Calculated properties

tetragonal (P42/nmc) ZrO2 with Nd on 6.25% of the cation sites and compensating vacancies on 1.56% of the O sites, stress-free, one quasi-random Zr30Nd2O63 cell
functional: HSE06 on r2SCAN+rVV10 geometries
remark: not checked against measurements; 4f levels left out
calculated band gap (counting any defect levels): 5.6 eV

polar orthorhombic HfO2 (space group 29) with cation-site Pb at 9.38% and compensating O vacancies on 4.69% of the O sublattice, stress-free, one quasi-random Hf29Pb3O61 cell
functional: hybrid DFT (HSE06)
remark: not checked against measurements
calculated band gap (counting any defect levels): 4.1 eV

8-formula-unit anatase TiO2 supercell with 1 Sn substituted for Ti, (001) film at -2% biaxial strain, space group P-42m
functional: DD-PBE0 on r2SCAN+rVV10 geometries
remark: not checked against measurements; its symmetry isn't settled
calculated band gap: 3.9 eV

rock salt AlN, stress-free
functional: DFT (r2SCAN)
remark: the same calculation in HSE06 missed its lab check
calculated band gap: 5.5 eV

layered hexagonal (held flat) GaN with Sc on 33.3% of the cation sites, clamped to the wurtzite phase's (0001) plane at +1% biaxial strain, one quasi-random Ga32Sc16N48 cell
functional: HSE06 on r2SCAN+rVV10 geometries
remark: this method missed its lab check
calculated band gap (counting any defect levels): 3.1 eV

wurtzite AlN with Lu on 8.33% of the cation sites, (0001) film at -1% biaxial strain, one quasi-random Al44Lu4N48 cell, uniform polarization reversal through the layered hexagonal structure
functional: HSE06 on r2SCAN+rVV10 geometries
calculated band gap (at the transition state): 4.0 eV

Ce-doped tetragonal HfO2 (P42/nmc) with 6.25% of the cation sites substituted, clamped to the polar phase's (111) plane at +2% biaxial strain, in its own lowest orientation, one quasi-random Hf30Ce2O64 cell
functional: DFT (r2SCAN)
remark: not checked against measurements; the tetragonal cell is distorted, and is tetragonal only on average
calculated band gap (counting any defect levels): 2.4 eV

wurtzite AlN with 33.3% Sc on the cation sublattice, stress-free, one quasi-random Al32Sc16N48 cell, uniform polarization reversal through the layered hexagonal structure
functional: HSE06 on r2SCAN+rVV10 geometries
calculated band gap (at the transition state): 2.9 eV

ferroelectric orthorhombic phase of ZrO2 with 12.5% Ge on cation sites, the dopants filling neighbouring cation layers perpendicular to [100] one after another, stress-free, Zr28Ge4O64 cell
functional: DFT (PBEsol)
remark: not checked against measurements
calculated band gap (counting any defect levels): 3.3 eV

wurtzite AlN with Lu on 33.3% of the cation sites, (0001) film at +1% biaxial strain, one quasi-random Al32Lu16N48 cell, lowest unconstrained path found for polarization reversal in 48 formula units
functional: HSE06 on r2SCAN+rVV10 geometries
calculated band gap (at the transition state): 3.9 eV

polar orthorhombic (Pca21) HfO2 with Ca on 3.12% of the cation sites and compensating vacancies on 1.56% of the O sites, clamped to the polar phase's (001) plane at -3% biaxial strain, in its own lowest orientation, one quasi-random Hf31CaO63 cell
functional: HSE06 on r2SCAN+rVV10 geometries
remark: not checked against measurements
calculated band gap (counting any defect levels): 5.2 eV

GdScO3 (perovskite), (001) film at +2% biaxial strain, space group P21/m
functional: r2SCAN+rVV10
remark: not checked against measurements; 4f levels left out
calculated band gap: 5.0 eV

polar orthorhombic ZrO2 (space group 29) with cation-site Ba at 3.12% and compensating O vacancies on 1.56% of the O sublattice, clamped to the polar phase's (001) plane at 0% biaxial strain, in its own lowest orientation, one quasi-random Zr31BaO63 cell
functional: DFT (r2SCAN)
remark: not checked against measurements
calculated band gap (counting any defect levels): 4.2 eV

P42/nmc tetragonal Hf0.5Zr0.5O2, Gd on 12.5% of cation sites, compensating O vacancies on 3.12% of O sites, clamped to the polar phase's (001) plane at 0% biaxial strain, in its own lowest orientation, one quasi-random Hf14Zr14Gd4O62 cell
functional: r2SCAN+rVV10
remark: not checked against measurements; the tetragonal cell is distorted, and is tetragonal only on average; 4f levels left out
calculated band gap (counting any defect levels): 4.3 eV

TiO2 with a rutile-type crystal structure, (110) film at -0.5% biaxial strain, space group Imma
functional: DD-PBE0 on r2SCAN+rVV10 geometries
remark: not checked against measurements; its symmetry isn't settled
calculated band gap: 3.0 eV

Mg-doped Pbcn HfO2 (3.12 cat.% Mg) with compensating O vacancies on 1.56% of O sites, clamped to the polar phase's (001) plane at -3% biaxial strain, in its own lowest orientation, one quasi-random Hf31MgO63 cell
functional: HSE06 on r2SCAN+rVV10 geometries
remark: not checked against measurements
calculated band gap (counting any defect levels): 5.5 eV

Cd-doped rocksalt ZnO with 50% of the cation sites substituted, stress-free, one quasi-random Zn24Cd24O48 cell
functional: DFT (r2SCAN)
remark: the same calculation in HSE06 missed its lab check; an electronic state is unsure
calculated band gap (counting any defect levels): 0.5 eV

rutile-phase TiO2 containing 1 Zn and 2 Ta in place of Ti atoms per 8 formula units, lowest arrangement found, stress-free, space group Imm2
functional: HSE06 on r2SCAN+rVV10 geometries
remark: not checked against measurements
calculated band gap: 3.6 eV

MgO:Be (rock salt, 1 Be_Mg in 16 f.u.), (111) film at +2% biaxial strain, space group Cm
functional: DD-PBE0 on r2SCAN+rVV10 geometries
remark: not checked against measurements
calculated band gap: 7.4 eV

Ti-doped m-ZrO2 (P21/c), 12.5 cat% Ti, clamped to the polar phase's (111) plane at +2% biaxial strain, in its own lowest orientation, one quasi-random Zr28Ti4O64 cell
functional: HSE06 on r2SCAN+rVV10 geometries
remark: not checked against measurements
calculated band gap (counting any defect levels): 4.8 eV

α-PbO2 form of TiO2 co-doped on the Ti sublattice with 1 Sc and 1 Ta per 16 formula units, lowest arrangement found, stress-free, space group P1
functional: HSE06 on r2SCAN+rVV10 geometries
remark: not checked against measurements; the α-PbO2-type cell's phonons weren't tested
calculated band gap: 4.3 eV

perovskite (BaTiO3)_8 cell with Mg occupying 1 and Ta occupying 2 of the Ti positions, lowest arrangement found, stress-free, space group Cm
functional: HSE06 on r2SCAN+rVV10 geometries
remark: not checked against measurements
calculated band gap: 3.7 eV

polar orthorhombic Hf0.5Zr0.5O2 (space group 29) with cation-site Mg at 3.12% and compensating O vacancies on 1.56% of the O sublattice, stress-free, one quasi-random Zr16Hf15MgO63 cell
functional: DFT-LDA
remark: not checked against measurements
calculated band gap (counting any defect levels): 3.6 eV

Si-doped zinc-blende GaN (18.8% of cation sites) with 6.25% compensating cation vacancies, stress-free, one quasi-random Ga36Si9N48 cell
functional: DFT-LDA
remark: the same calculation in HSE06 missed its lab check
calculated band gap (counting any defect levels): 1.3 eV

layered hexagonal (held flat) GaN with B on 8.33% of the cation sites, stress-free, one quasi-random Ga44B4N48 cell
functional: DFT (r2SCAN)
remark: the same calculation in HSE06 missed its lab check
calculated band gap (counting any defect levels): 2.3 eV

polar orthorhombic ZrO2 (space group 29) with cation-site Sc at 6.25% and compensating O vacancies on 1.56% of the O sublattice, clamped to the polar phase's (001) plane at 0% biaxial strain, in its own lowest orientation, one quasi-random Zr30Sc2O63 cell
functional: DFT (PBEsol)
remark: not checked against measurements
calculated band gap (counting any defect levels): 3.4 eV

layered perovskite Sr2TiO4 (Ruddlesden-Popper) with 1 La and 1 Na in place of Sr for every 4 formula units, lowest arrangement found, stress-free, space group Cm
functional: DFT-LDA
remark: not checked against measurements
calculated band gap: 2.0 eV

hafnium-doped wurtzite AlN (6.25% of the cation sites) with 2.08% compensating cation vacancies, stress-free, one quasi-random Al44Hf3N48 cell, uniform polarization reversal through the layered hexagonal structure
functional: HSE06 on r2SCAN+rVV10 geometries
calculated band gap (at the transition state): 4.2 eV

wurtzite GaN with Mg on 16.7% of the cation sites and Ge on 16.7% of the cation sites, stress-free, one quasi-random Ga32Mg8Ge8N48 cell
functional: hybrid DFT (HSE06)
remark: this method missed its lab check
calculated band gap (counting any defect levels): 2.5 eV

polar o-phase of Hf0.25Zr0.75O2 (Pca2₁), stress-free, one quasi-random Zr24Hf8O64 cell, uniform polarization reversal through the tetragonal structure
functional: HSE06 on r2SCAN+rVV10 geometries
calculated band gap (at the transition state): 5.9 eV

cubic zinc-blende Al0.83Sc0.17N with 8.33% of the cations substituted by Lu, stress-free, one quasi-random Al36Sc8Lu4N48 cell
functional: HSE06 on r2SCAN+rVV10 geometries
remark: this method missed its lab check
calculated band gap (counting any defect levels): 4.1 eV

polar Pca2₁ HfO2 with cation-site fractions of 6.25% Sc and 6.25% Nb, stress-free, one quasi-random Hf28Sc2Nb2O64 cell
functional: hybrid DFT (HSE06)
remark: not checked against measurements
calculated band gap (counting any defect levels): 4.8 eV